Compound	Space group	Case	Theory	Remark	Result
BaAu2AlSn	P4/nmm	under 2 GPa	PET-MAD-S 1.6 (machine-learned potential)	-	cell volume per atom 23.9 Å^3/atom
PtAgRu6	P4/mmm	-	r2SCAN+SOC	-	calculated band gap Eg 0.00 eV
Sn2Si5	R3m	-	DFT (PBEsol)	-	cell volume per atom 23.8 Å^3/atom
lead metaborate (PbB2O4)	Cccm	-	SCAN	-	electron effective mass m* 1.02 m₀
Tl2TeO4	I4/mmm	-	SevenNet-0 (machine-learned potential)	doubtful: it relaxed to a cell whose proportions differ from the given one's by over 8%	lowest zone-center optical phonon frequency (negative if imaginary) 28.94 cm⁻¹
Ag7Al	P-1	-	EAM (force field)	-	isotropic shear modulus μ (Hill approximation) 29.98 GPa; E_VRH 81.72 GPa; polycrystalline Poisson's ratio ν (Hill average) 0.363; isotropic aggregate VP 3.818 km/s; transverse elastic wave velocity in the polycrystal 1.770 km/s; Debye characteristic temperature from elastic data 231.0 K
LaMgPO	R-3m	-	DFT (r2SCAN)	doubtful	electron effective mass m* 1.24 m₀
Au5SnSb	P4/mmm	-	vdW-DF-cx	-	calculated band gap Eg 0.00 eV
diindium triselenide (In2Se3)	R-3m	under 2 GPa	hybrid DFT (HSE06)	doubtful	DOS within ~0.2 eV of EF 0.680 states/eV per atom
ordered HfBr2.5Cl0.5	Amm2	-	DFT (r2SCAN)	-	calculated lowest direct band-gap energy E_dir 0.485 eV
C7H3BrN4	P21	at 1.5 GPa	rVV10	doubtful: the cell isn't fully relaxed	hole effective mass mh* harmonically averaged over directions 1.406 m₀
VRh8	I4/mmm	under 3 GPa	DFT (LDA)	-	DOS within ~0.2 eV of EF 1.088 states/eV per atom
ScPO4	Cmcm	-	SevenNet-l3i5+D3(BJ) (machine-learned potential)	-	E_f -2.91 eV atom⁻¹
Hg7Al	Fm-3m	-	DFT (r2SCAN)	-	cell volume per atom 24.8 Å^3/atom
Cr3Ni2	P4/mmm	-	MEAM (force field)	-	isotropic shear modulus μ (Hill approximation) 95.94 GPa; E_VRH 247.1 GPa; C11 261.1 GPa; C12 165.3 GPa; C13 156.9 GPa; C33 268.6 GPa
Ru2CoCu5	P3m1	-	DFT (PBEsol)	-	magnetization M 0.14 μB/atom
ordered Ga0.875Al0.125Se	P3m1	-	rSCAN	doubtful: it includes the strain energy of another functional's geometry	E_f -0.71 eV atom⁻¹
ZnN6	C2	-2% biaxial strain in the (001) plane	DFT (r2SCAN)	-	calculated band gap Eg 3.70 eV
BaSn	Cmcm	-	TPSS	doubtful	DOS within ~0.2 eV of EF 0.460 states/eV per atom
MgRhCo2C	P4/mmm	+0.75% biaxial strain parallel to (001)	DFT (r2SCAN)	-	magnetization M 0.44 μB/atom
Mo3Co3Ag	R3m	under 8 GPa	DFT (r2SCAN)	-	DOS within ~0.2 eV of EF 0.718 states/eV per atom; spin polarisation of the electronic states near the Fermi level -10.85 %; largest local magnetic moment (spin contribution) 1.588 μ_B
V3B2	P4/mbm	-0.8% biaxial strain parallel to (001)	hybrid DFT (HSE06)	-	DOS within ~0.2 eV of EF 0.208 states/eV per atom
WRh	Pmma	-	hybrid DFT (HSE06)	-	lowest zone-center optical phonon frequency (negative if imaginary) 61.09 cm⁻¹
MgCd5Se6	P-62m	-	PET-OMat-S (machine-learned potential)	-	E_f -0.63 eV atom⁻¹
LiPt4Ni2Pd2	Imm2	-	DFT (PBEsol)	-	cell volume per atom 13.5 Å^3/atom
TlSe-type InGaSe2	I4/mcm	-	optPBE-vdW	doubtful: the gap is so narrow that the bands may be crossed or inverted	calculated lowest direct band-gap energy E_dir 0.065 eV
SnIBr2	C2/m	-2% biaxial strain parallel to (001)	rev-vdW-DF2	-	strain-induced change in total energy 2.552 meV/atom; mean in-plane normal stress in the tension-positive convention -0.461 GPa
Sr3Ga3Ge2TaO14	P321	+3% biaxial strain parallel to (0001), zero out-of-plane strain	DFT (r2SCAN)	doubtful	hole effective mass mh* harmonically averaged over directions 3.279 m₀
InMnGaF6	P312	-	DFT (LDA)	-	cell volume per atom 15.3 Å^3/atom
Bi2SbS2	C2/m	+4.5% biaxial strain parallel to (001), zero out-of-plane strain	hybrid DFT (HSE06)	-	avg. NN distance rNN 2.609 Å; shortest Sb–neighbor distance in the first coordination shell 2.829 Å; maximum distance from Sb to its first-shell neighbors 3.922 Å
ordered MnGa0.25Al0.75	Pmmm	spin-polarized, FM	r2SCAN+rVV10	-	magnetization M 1.36 μB/atom
HgO	Pm-3m	-	DFT (PBEsol)	-	DOS within ~0.2 eV of EF 0.512 states/eV per atom; Fermi-surface average of vF 1.882 10⁵ m/s